DFT results

monoclinic MgTi2O5 (C2/c, monoclinic), substitutional Bi on the Ti site, on 1 of 12 sublattice sites / DFT-r2SCAN (remark: doubtful) / calculated widest gap near the Fermi level: 1.300 eV [measured: undoped MgTi2O5 (Cmcm): band gap 3.6 eV (298 K)]
rhombohedral SrLaTeSe (R3m, rhombohedral) / PET-OMat-S (machine-learned potential) (remark: without LO-TO splitting) / highest zone-center phonon frequency: 151 cm⁻¹
Sn2Ge2STe3 (R3m), Al substituting for Sn (3-fold site), 1 in 8 / DFT-r2SCAN / substitution energy: -0.09 eV
(100)-oriented tetragonal CaMgSi2P4 surface (I-4, tetragonal), 6.3-Å-thick slab / optB88-vdW / electron affinity: 5.63 eV
monoclinic ordered Sn0.3Ge0.3Si0.4 (Cm, monoclinic), neutral Ge-site vacancy (next to 1 Ge, 1 Si and 2 Sn), 30-atom supercell / DFT-r2SCAN / mean outward shift of the defect site's first shell of neighbours: -0.368 Å / largest shift of a host atom: 0.488 Å
rhombohedral Ti4NbMo3C4 (R3m, rhombohedral), neutral C-site vacancy (next to 2 Mo, 1 Nb and 3 Ti), 24-atom cell, μi = μi(pure element) / DFT-r2SCAN / formation energy: 2.08 eV
orthorhombic ordered NbMo2.5W0.5 (Immm, orthorhombic) / MACE-MPA-0 (machine-learned potential) / transverse speed of sound in a polycrystal: 3.156 km/s / elastic Debye temperature: 415.8 K
trigonal FePb2C6N6 (P-3, trigonal), 2D sheet, 2 ML / LDA+U / calculated band gap: 3.75 eV
(11-20)-oriented trigonal GaAl3As3Sb surface (P3m1, trigonal), 4.1-Å-thick slab / HISS / calculated band gap: 2.68 eV
orthorhombic Mg2AuAl (Fmmm, orthorhombic) / EAM (force field) (remark: doubtful: it relaxed to a cell whose proportions differ from the given one's by over 8%) / volume: 19.0 Å³ per atom
(11-20)-oriented rhombohedral Ba2Pt surface (R-3m, rhombohedral), 11.3-Å-thick slab / DFT-r2SCAN / work function: 2.23 eV
NdPt (Cmcm) / MS-B86bl / net magnetic moment: 1.65 μB per atom
Ta4WRu, (110) slab, with a thickness of about 9 Å / HSE12s / work function: 4.73 eV
rhombohedral In7GaP4As4 (R3m, rhombohedral), neutral P self-interstitial, 48-atom cell, μi = μi(pure element) / DFT-HSE06 (remark: doubtful: it includes the strain energy of another functional's geometry) / formation energy: 2.79 eV
tetragonal TiV2MoO10 (P4, tetragonal), neutral O-site vacancy (next to 1 Mo), 28-atom cell, μi = μi(pure element) / TM (remark: doubtful: it includes the strain energy of another functional's geometry) / formation energy: 4.24 eV
1T-HfTe2, substitutional Sb on the Te site, on 1 of 18 sublattice sites / r2SCAN+D3(BJ) / lattice constant a: 3.965 Å / lattice constant c: 6.691 Å / mean distance from the doped site to its 3 nearest neighbours: 2.856 Å / change in volume per atom: -1.452 %
rhombohedral MgMnIn4Se8 (R3m, rhombohedral) / DFT-PBEsol (remark: not the ground state) / density of states within about 0.4 eV of the Fermi level: 0.156 states/eV per atom / spin polarisation near the Fermi level: 52.62 % / largest spin moment on one atom: 4.209 μB
(001)-oriented monoclinic Ta2Pd4Au3 surface (C2/m, monoclinic), 16.3-Å-thick slab / r2SCAN+SOC / density of states within about 0.2 eV of the Fermi level: 0.429 states/eV per atom
trigonal HfTaNb (P3m1, trigonal), substitutional Zr on the Nb site, on 1 of 9 sublattice sites / r2SCAN+D3(BJ)-ATM+SOC / density of states within about 0.4 eV of the Fermi level: 1.196 states/eV per atom
tetragonal Ag9Zn2Ga (P4/mmm, tetragonal), neutral Zn antisite on the Ag site (site 4 of 4), 24-atom supercell / DFT-PBEsol / density of states within about 0.4 eV of the Fermi level: 0.286 states/eV per atom
AgCu2AuSn2 (Cmcm), (010) surface, 12.6 Å film / r2SCAN+SOC / density of states within about 0.2 eV of the Fermi level: 0.301 states/eV per atom
hexagonal Mg2ZnBN3 (P6_3/mmc, hexagonal), neutral B-site vacancy, 42-atom supercell / DFT-r2SCAN / mean outward shift of the defect site's first shell of neighbours: -0.619 Å / largest shift of a host atom: 0.619 Å
(110)-oriented tetragonal ordered IrIn0.5Ga0.5 surface (P4/mmm, tetragonal), 10.5-Å-thick slab / DFT-r2SCAN / mean distance to the nearest neighbour: 2.624 Å / distance between the film's outermost nuclei: 9.002 Å / shortest distance between two atoms: 2.524 Å
hexagonal HfZrSbAs (P-6m2, hexagonal) / r2SCAN+SOC / calculated band gap: 0.00 eV
BaAuGe2 (Cmcm), (100) surface, 11.8 Å film / DFT (LDA) (remark: doubtful: it includes the strain energy of another functional's geometry) / surface energy: 1.01 J/m²
tetragonal BaGaAlS4 (P4/nbm, tetragonal) / PET-OMAD-S+D3(BJ) (machine-learned potential) / bulk modulus: 37 GPa
HfIr3B4 (P-3), neutral Hf vacancy, 48-atom cell, from the pure elements / r2SCAN+SOC (remark: doubtful: it includes the strain energy of another functional's geometry) / formation energy: 2.27 eV
HgZn4S4Se (Imm2), (010) surface, 7.8 Å film / DFT-HSE06 / calculated band gap: 2.44 eV
HfZr3Pd2 (P4mm) / LAK / density of states within about 0.4 eV of the Fermi level: 0.646 states/eV per atom
tetragonal Ca5In (P4/mmm, tetragonal), substitutional Ag on the In site, on 1 of 4 sublattice sites / mBEEF (remark: doubtful: it includes the strain energy of another functional's geometry) / substitution energy: 0.50 eV
orthorhombic ordered Sn0.25Ge0.375Si0.375 (Amm2, orthorhombic), substitutional As on the Sn site, on 1 of 8 sublattice sites / PET-OMat-S (machine-learned potential) / substitution energy: 0.02 eV
(101)-oriented tetragonal Co4PdAl5 surface (P4/mmm, tetragonal), 8.3-Å-thick slab / DFT-HSE06 / net magnetic moment: 0.49 μB per atom